Computed values

BaS₈ (space group C2) by r2SCAN -> formation energy from the elements -0.53 eV/atom
LuPtSn (space group F4̄3m) by r2SCAN -> formation energy from the elements -1.11 eV/atom
Ge₂MgO₅ (space group Pnma) by r2SCAN -> calculated density 4.36 g cm⁻³, energy relative to the most stable decomposition products 71 meV/atom, cohesive energy (E_coh) 5.04 eV/atom
MgPt (space group P4/mmm), spin-orbit: if heavy by the bands' velocities (r²SCAN, with PBEsol's spin-orbit correction) -> plasma frequency (r2SCAN, with any SOC correction) 6.89 eV